Simulation summary

When ScSeCl (Pmmn) (on the lattice of ScSCl) is calculated with B1WC, the calculated band gap is 2.13 eV.
We ran PBEsol on HfZrRuNi (No. 99) and found that its density is 11.01 g/cm³, its mean distance to the nearest neighbour is 2.742 Å, its lattice constant a is 3.186 Å, its lattice constant c is 6.383 Å and its mean distance from the Zr site to its 8 nearest neighbours is 2.786 Å.